free pair of neutral fluorine and platinum atoms, lowest state identified, spin-unrestricted SCF by scalar-relativistic r²SCAN => expectation value of S² (1.2 Å apart) 0.76, expectation value of S² (1.3 Å apart) 0.76, expectation value of S² (1.4 Å apart) 0.76, expectation value of S² (1.5 Å apart) 0.76, expectation value of S² (1.6 Å apart) 0.77
SiH4 adsorbed on hydroxylated monoclinic HfO2(-111), with 2.3 terminal OH and 2.3 bridging OH per nm², coverage 0.76 per nm², intact by r²SCAN+rVV10 => shortest bond from adsorbate H to surface Hf 2.06 Å, shortest bond from adsorbate Si to surface O 1.71 Å, largest change in Si-H bond length on adsorption 0.247 Å
pristine (001) facet of C54-type TiSi$_2$, C atom (in C4F3; bonded to F and C, and to Si of the surface) of reacted hexafluorobutadiene (split into C4F3 (on Si and Ti) and 3 × F (on Ti)), coverage 0.64 × 10¹⁴ cm⁻² by PBEsol ΔSCF on r²SCAN+rVV10 geometries (remark: not checked against measurements; the thin slab distorts; the surface is metastable, as it has a lower form; other products may be lower) => core-level C 1s binding-energy shift (relative to C bonded to 2 F and C in gaseous C4F6, after adding the adsorbate-free surface's work function) -6.86 eV
zinc-blende InP [F-43m], interstitial F, charge -1, no free-carrier scattering, 1e20 defects/cm³ by r²SCAN + T-matrix and Boltzmann transport (remark: this method missed its lab check on dopants that give free carriers; the defect's scattering is probably a little low) => lattice thermal conductivity at 300 K (free paths limited by boundaries to 20 nm) 4.24 W/(m K), lattice thermal conductivity at 300 K (free paths limited by boundaries to 100 nm) 10.0 W/(m K), lattice thermal conductivity at 300 K (free paths limited by boundaries to 1000 nm) 21.4 W/(m K)
N/Ti-terminated TiN(100) with adsorbed TiI3 by RPBE//rev-vdW-DF2 (remark: the same calculation in rev-vdW-DF2 missed its lab check) => adsorption energy (negative if bound) -1.86 eV, formation energy (against Ti(s), HI(g) and H2(g)) -4.45 eV
process SiHCl$_2$I(g) + e⁻ → SiHClI(g) + Cl⁺(g) + 2e⁻ by r²SCAN-D4//ωB97X-D3(BJ) (remark: not checked against measurements) => thermochemical threshold energy at 0 K 17.50 eV
AlN [P63mc], C on Al's site at the I1 stacking fault on (0001), charge +1 by DFT (r2SCAN) => Bader charge of C (on the site nearest the fault plane) 0.99 e, distance from C to its nearest atom (on the site nearest the fault plane) 1.58 Å, Bader charge of C (far from the fault) 1.00 e, distance from C to its nearest atom (far from the fault) 1.562 Å
NH* + O* → OH* + N* on the silicon-terminated (112) surface of tetragonal MoSi$_2$ by harmonic transition-state theory on r²SCAN+rVV10//rev-vdW-DF2 (remark: the same calculation in rev-vdW-DF2 missed its lab check on barriers; the surface itself rearranges) => log10 of the backward rate constant in s⁻¹ (300 °C, per site at unit coverages) 6.6
HF/a-Al$_2$O$_3$ (coverage 9.9 nm⁻², clean starting surface), 1.11 nm² slab cell by r²SCAN+rVV10 (remark: a rebuilt layer, which a real surface needn't reach; from a provisional projection; one patch of a glass that a learned potential made; the slab may be too thin) => mean H-O ICOHP (added H bonded to 1 O) -9.29 eV, mean H-O bond order ICOBI (added H bonded to 1 O) 0.76
single Cu adatom on the Co_0.75Cr_0.25 top layer of Co(0001) by transition-state theory on r²SCAN+rVV10 with RPBE's prefactor (remark: not checked against measurements; the added element's arrangement is assumed) => rate per path of hopping in the easiest direction (25 °C) 14000 s⁻¹, rate per path of hopping in the easiest direction (100 °C) 610000 s⁻¹, rate per path of hopping in the easiest direction (250 °C) 4.5e+07 s⁻¹, rate per path of hopping in the easiest direction (400 °C) 4.9e+08 s⁻¹
SiGe (F-43m) with In on 0.926% of the Ge sites (2.2×10²⁰ cm⁻³), ordered alloy, periodic array of neutral dopants, at the undoped r2SCAN lattice, no spin-orbit coupling by TASK on r²SCAN geometries (remark: not checked against measurements) => band velocity relative to the undoped band's (corrected for the array's band folding, at the Fermi surface) 0.96, spectral weight kept by the unfolded band (at the Fermi surface) 85 %, share of the band on In (at the Fermi surface) 3.5 %, share of the band on the replaced atom before doping (at the Fermi surface) 0.6 %
Si_3≡C• defect near the interface of SiO$_2$ on the polar faces of 4H-SiC, 0.8 Å into the 4H-SiC from interface 2, the C face, (000-1), of 4H-SiC against SiO2, total charge 0, reaction: C-F + H2O → C-OH + HF by RPBE (remark: one path at one site in one model; an end point may not be fully relaxed; not checked against measurements) => energy of the transition state relative to the neutral passivated site alone and H2O in the gas 4.46 eV, energy of the final state relative to the neutral passivated site alone and H2O in the gas 0.29 eV
clean (0001) surface of ruthenium, (1-ethyl-1,4-cyclohexadiene)(ethylbenzene)ruthenium adsorbed on a full inhibitor layer of acetylacetone (enol) (bound by Hacac → C5H7O2* + ½ H2; 2.5 per nm²), 10 Pa gas pressure, 1.57 nm² cell by transition-state theory on r²SCAN+rVV10 (remark: not checked against measurements; with estimated vibrations) => log10 of the equilibrium fractional coverage by the intact molecule, ignoring reactions (250 °C) -6.1
P4mm KNbO$_3$(001) slab between two SrO-terminated SrRuO$_3$(001) electrodes held at the same potential, 17 cation planes thick, ending in NbO2, cubic perovskite SrRuO3 strained to fit the film, abrupt single-domain model, planes counted from the interface that the polarization points away from by r²SCAN+rVV10 (remark: not checked against measurements) => mean cation Bader charge in cation plane 1 2.84 e, mean cation Bader charge in cation plane 2 0.83 e, mean cation Bader charge in cation plane 3 2.86 e, mean cation Bader charge in cation plane 4 0.83 e, mean cation Bader charge in cation plane 5 2.86 e, mean cation Bader charge in cation plane 6 0.83 e
α-cristobalite SiO2(101) with 4.9 single silanols per nm², N atom (in a molecule with no bond to the surface; bonded to H, C and Si; accepting an H bond from O, donating an H bond to O; one of 2 alike) of intact adsorbed SiH2(NHtBu)2, coverage 0.61 per nm² by PBEsol ΔSCF on r²SCAN+rVV10 geometries (remark: not checked against measurements) => core-level N 1s binding-energy shift (relative to N bonded to H, C and Si in gaseous SiH2(NHtBu)2) 0.60 eV
Si(100)-(2×1), with one H on each dimer atom, surface Si atom (bonded to H and 2 Si, and to S of the adsorbate; 0.1 Å above the adsorbate-free surface's top heavy atom) beside reacted SO2 (inserted into a surface Si-Si bond), coverage 0.85 per nm² by r²SCAN+rVV10 (remark: other products may be lower) => bond length Si-H 1.49 Å, shortest bond length Si-Si 2.34 Å, longest bond length Si-Si 2.35 Å, bond length Si-S (to the adsorbate) 2.29 Å
pristine molybdenum (110) substrate, surface Mo atom (bonded to 10 Mo, and to 2 C and Mo of the adsorbate; 0.2 Å above the adsorbate-free surface's top heavy atom; one of 2 alike) beside intact adsorbed Mo(C6H6)2, coverage 0.89 × 10¹⁴ cm⁻² by r²SCAN+rVV10 (remark: partly dissociated, with a bond stretched by over 18%; at best metastable, as a reacted form is lower) => shortest bond length Mo-Mo 2.74 Å, longest bond length Mo-Mo 3.28 Å, shortest bond length Mo-C (to the adsorbate) 2.27 Å, longest bond length Mo-C (to the adsorbate) 2.42 Å, bond length Mo-Mo (to the adsorbate) 3.28 Å
thermal ALD of Ni2Si on Ni-terminated δ-Ni2Si(100) (axes b < a < c) from Ni(dmap)2, then SiH4, then H2, doses: 10 Pa for 2 s then 100 Pa for 10 s then 100 Pa for 10 s, with 5 s purges, dmap: 1-dimethylamino-2-propoxide by a mean-field microkinetic model on RPBE//rev-vdW-DF2 (worse than guessing on published processes) (remark: this model missed its lab check; growth from the precursor alone may be false; the model has no sink for the precursor's carbon, so any that stays limits growth; saturation is unsure, as dense layers rebuild the surface; no growth of Ni2Si; that may be false, as this functional puts deposition too far uphill) => net Ni growth per cycle (400 °C) 0.056 atoms/nm², net Si growth per cycle (400 °C) 0.11 atoms/nm²
a 4-atom Mn cluster on monolayer MoS2, lowest form found, unreacted with the surface by DFT (PBEsol) (remark: the same calculation in r2SCAN+rVV10 missed its lab check; rests on an intact structure that is metastable against reacting with the surface; its magnetic state differs between methods) => binding energy per atom against isolated adatoms (positive if bound) 1.09 eV, energy to detach one atom as an isolated adatom 1.22 eV, binding energy per atom against free atoms (positive if bound) 2.47 eV, energy to split into adsorbed clusters of 2 and 2 atoms 1.68 eV
vitreous HfSiO$_4$, reaction Si-O + H2 → Si-H + H-O of one molecule with one Si-O bond, for cleavage of an individual 1.62 Å Si–O bond chosen for a low-lying transition state, target Si bearing 4 O, departing O shared by 1 Si and 2 Hf at 98° and 155° to that bond by PBE0-D3(BJ) on r²SCAN+rVV10 geometries (remark: a learned potential made the glass) => computed gap of the cell at Γ (before the molecule comes) 6.72 eV, computed gap of the cell at Γ (with the molecule beside it, before it reacts) 6.72 eV
W [Im-3m], randomly placed interstitial C atoms, 12.0 per 100 lattice sites by DFT (PBEsol) => density 18.7 g/cm³, volume change from the perfect crystal with as many sites (uncertain by 0.5 points or more) 6.2 %
amorphous oxide with a metal composition of In:Ga:Zn = 10:1:1, O atom (of a hydroxyl; neighbours In at 2.11 Å (which has 6 O), In at 2.13 Å (6 O); H at 0.973 Å; 0.97 Å from the defect) at interstitial H (charge +1; as a hydroxyl; nearest metals In at 2.6 Å, In at 2.6 Å, Ga at 2.7 Å, In at 3.1 Å and Zn at 3.2 Å) by DFT (r2SCAN) (remark: not checked against measurements; a learned potential made the glass; without the cell's charged background, about 0.2 eV higher per unit of positive charge; with the core hole its sign may differ) => initial-state O 1s binding-energy shift (relative to its element's mean in the defect-free film) 1.20 eV, initial-state O 1s binding-energy shift (relative to the same atom without the defect) 1.43 eV
amorphous Ta$_2$O$_5$ with 4.7 OH per 100 Å² of surface, reaction [C4H9O3P]H* + HfCl4 → [C4H9O3P]HfCl3* + HCl at a full inhibitor layer of butylphosphonic acid (bound by BuPO3H2 + OH* → PC4H10O3* + H2O; 4.7 per nm²), less one molecule per cell,, in-plane cell area 1.27 nm² by HSE06-D3(BJ)//r²SCAN+rVV10 (remark: not checked against measurements; from a constrained structure, not a true saddle; one patch of a glass that a learned potential made; the products lie above the transition state; the reference layer relaxed to a lower form; the slab has a lower form) => transition-state energy (relative to the separated reactants) -1.12 eV
elementary step cyclo[C(CH$_2$CH$_3$)CH$_2$CH$_2$CH$_2$CH]* → cyclo[C(CH$_2$CH$_3$)CH$_2$CH$_2$CHCH]* + H* on the Rh(111) surface by RPBE//rev-vdW-DF2 (remark: not checked against measurements) => reaction energy (each species adsorbed separately) -0.21 eV